| Compound | Space group | Case | Theory | Remark | Result |
|---|---|---|---|---|---|
| Ru | - | under biaxial strain of +0.75% in the (101̄0) plane | rSCAN | - | electronic density of states near the Fermi level (within about 0.2 eV) 0.799 states/eV per atom; ⟨vF⟩ 6.588 10⁵ m/s |
| In4N3As | Pmm2 | - | r2SCAN | doubtful: the k-mesh, or the interpolation on it, may be too coarse | electronic density of states near the Fermi level (within about 0.2 eV) 0.095 states/eV per atom |
| TiTaCSi | R3m | at 6 GPa | r2SCAN | - | electronic density of states near the Fermi level (within about 0.2 eV) 0.530 states/eV per atom; ⟨vF⟩ 4.799 10⁵ m/s |
| A15 Mo₃Ir | - | under biaxial strain of -0.75% in the (110) plane | LDA | - | electronic density of states near the Fermi level (within about 0.2 eV) 1.204 states/eV per atom |
| Bi2Te | P4/nmm | at 1.5 GPa | r²SCAN+D3(BJ) | - | electronic density of states near the Fermi level (within about 0.2 eV) 0.525 states/eV per atom |
| Pd₃AuBiSn | P3m1, #156 | - | LAK | - | electronic density of states near the Fermi level (within about 0.2 eV) 0.469 states/eV per atom |
| SnZnPF | P4/mmm, #123 | - | PBE | - | electronic density of states near the Fermi level (within about 0.2 eV) 0.378 states/eV per atom; shear modulus (VRH average) 18.80 GPa; E_Hill 49.75 GPa; elastic modulus C11 49.70 GPa; elastic modulus C12 28.53 GPa; elastic modulus C13 38.35 GPa |
| ZrCuPb₂ | P4/nmm, #129 | - | PBEsol | - | electronic density of states near the Fermi level (within about 0.2 eV) 0.496 states/eV per atom |
| IrCu | P6̄m2, #187 | uniaxial [11̄00] strain of -0.75% | PBE | - | electronic density of states near the Fermi level (within about 0.2 eV) 1.187 states/eV per atom; ⟨vF⟩ 3.037 10⁵ m/s |
| Pd2GeSi | Pmn21 | +0.75% biaxial strain in the (001) plane | PBE | - | electronic density of states near the Fermi level (within about 0.2 eV) 0.255 states/eV per atom; ΔE vs. the undeformed cell 0.978 meV/atom; avg. in-plane stress (+ = tension) 1.282 GPa |
| VReS₂Te₂ | P6̄m2, #187 | (0001) in-plane biaxial strain of +3%, no out-of-plane cell relaxation | PBE+D3(BJ) | - | electronic density of states near the Fermi level (within about 0.2 eV) 0.712 states/eV per atom; ΔE vs. the undeformed cell 20.13 meV/atom; avg. in-plane stress (+ = tension) 4.886 GPa |
| TiCu | P6̄m2, #187 | - | LDA | - | electronic density of states near the Fermi level (within about 0.2 eV) 0.974 states/eV per atom; ⟨vF⟩ 3.131 10⁵ m/s |
| K₂TlIn | F4̄3m, #216 | uniaxial [110] strain of -2.4% | PBE+SOC | - | electronic density of states near the Fermi level (within about 0.2 eV) 0.205 states/eV per atom; ⟨vF⟩ 4.753 10⁵ m/s |
| InSb₃SeTe₅ | Cm, #8 | with the lattice vectors of BiSb₃SeTe₅ | PBE+D3(BJ) | doubtful | electronic density of states near the Fermi level (within about 0.2 eV) 0.249 states/eV per atom |
| NbMoSe₃Te | P3m1, #156 | (0001) in-plane biaxial strain of +2%, no out-of-plane cell relaxation | LDA | - | electronic density of states near the Fermi level (within about 0.2 eV) 0.551 states/eV per atom |
| ordered Ta₀.₅Nb₀.₅Co₃ | P6̄m2, #187 | ε = +2.4% along [0001], all other strain components zero | r2SCAN | - | electronic density of states near the Fermi level (within about 0.2 eV) 0.858 states/eV per atom; ΔE vs. the undeformed cell 9.585 meV/atom; axial stress under uniaxial loading (tensile positive) 10.80 GPa |
| Fe₂CoCu | Cmmm, #65 | - | PBE | - | electronic density of states near the Fermi level (within about 0.2 eV) 0.797 states/eV per atom; ⟨vF⟩ 3.109 10⁵ m/s; spin polarisation of the electronic states near the Fermi level -50.97 %; largest on-site spin moment 2.581 μ_B |
| TaTiRu3Co3 | P4mm | -2% biaxial strain in the (001) plane | r2SCAN | - | electronic density of states near the Fermi level (within about 0.2 eV) 1.064 states/eV per atom; ΔE vs. the undeformed cell 11.17 meV/atom; avg. in-plane stress (+ = tension) -6.938 GPa |
| HfVTe4 | - | sheet | PBEsol | - | electronic density of states near the Fermi level (within about 0.2 eV) 0.536 states/eV per atom; spin polarisation of the electronic states near the Fermi level 53.22 %; largest on-site spin moment 1.347 μ_B |
| HfPdSe₄ | P2/m, #10 | - | vdW-DF | - | electronic density of states near the Fermi level (within about 0.2 eV) 0.227 states/eV per atom |
| NdPt5 | P6/mmm | +1% uniaxial strain along [0001] | PBE | - | electronic density of states near the Fermi level (within about 0.2 eV) 1.743 states/eV per atom; spin polarisation of the electronic states near the Fermi level 58.57 %; largest on-site spin moment 3.034 μ_B; ΔE vs. the undeformed cell 1.478 meV/atom; axial stress under uniaxial loading (tensile positive) 2.663 GPa |
| MoTiCr2N4 | P2/m | - | PBE | - | electronic density of states near the Fermi level (within about 0.2 eV) 0.495 states/eV per atom; spin polarisation of the electronic states near the Fermi level 19.80 %; largest on-site spin moment 2.245 μ_B |
| Sr₂CuO₃ | Immm, #71 | with the lattice vectors of Ca₂CuO₃ | PBE | - | electronic density of states near the Fermi level (within about 0.2 eV) 0.110 states/eV per atom |
| HfZrTiN3 | P3m1 | +2% uniaxial strain along [0001] | PBE | - | electronic density of states near the Fermi level (within about 0.2 eV) 0.345 states/eV per atom |